Computed values

Cd₂SeTe [Cm], substitutional As on the Te site (As_Te) (site 3 of 4), 12.5% As; DFT-PBEsol; calculated ε(lowest unoccupied) − ε(highest occupied) 0.000 eV
stannite CdCu₂GeSe₄ [I-42m], substitutional Mo on the Ge site (Mo_Ge), 1 in 5; DFT (LDA); calculated ε(lowest unoccupied) − ε(highest occupied) 0.000 eV
GaN₈Sc₆Y [Pmm2], neutral N self-interstitial (Nᵢ), 32-atom cell; DFT-PBEsol; calculated ε(lowest unoccupied) − ε(highest occupied) 0.000 eV
Mo₂SSe₂Te [Pmn2₁], neutral Mo vacancy (V_Mo) (next to 3 S and 3 Se), 24-atom cell; hybrid DFT (HSE06); calculated ε(lowest unoccupied) − ε(highest occupied) 0.153 eV
Pb₇S₂Se₃Te₂ [P-1], substitutional Bi on the Se site (Bi_Se) (site 1 of 2), 1 in 6; DFT (LDA); calculated ε(lowest unoccupied) − ε(highest occupied) 0.000 eV
InN [F-43m], Zr substituting for In, 12.5% Zr; DFT (LDA); calculated ε(lowest unoccupied) − ε(highest occupied) 0.000 eV
As₃GaIn₄Sb₂ [Cm], neutral In vacancy (V_In) (site 2 of 4), 30-atom cell; optPBE-vdW; calculated ε(lowest unoccupied) − ε(highest occupied) 0.000 eV
Cd2Zn2S3Te [P3m1], Bi substituting for Te (next to 1 Cd and 3 Zn), 1 in 6; hybrid DFT (HSE06) (remark: doubtful: the run may have ended in a false, metastable or unconverged electronic or spin state); calculated ε(lowest unoccupied) − ε(highest occupied) 0.000 eV